First-principles data

α-cristobalite SiO2(101) with 4.9 single silanols per nm², reaction O-H* + Al2Me6 → O-Al2Me5* + CH4 (first ligand exchange), 1.63 nm² cell | HSE06-D3(BJ)//r²SCAN+rVV10 with a ωB97M-V cluster correction (remark: not checked against measurements) | ΔE_ads of the pre-reaction complex (negative when bound) -0.75 eV | reaction energy after byproduct desorption, relative to the separated reactants -2.62 eV | relative energy of the adsorbed product state before desorption (separated reactants = 0) -2.77 eV | ΔE for desorption of the volatile product 0.16 eV